DFT results

Task: estimate the HSE06+D3 result for GaPSe2S2 (space group C2).
Answer: computed energy gap 2.52 eV